Simulation summary

compound	symmetry	functional	remark	result
Cd₅ZnO₆	C2/m, No. 12	SevenNet-0 (machine-learned potential)	-	ΔEf -1.1 eV/atom
FeGe	Pm-3m	rMS-RPBEl	doubtful	DOS near EF (about ±0.4 eV) 0.339 states/eV per atom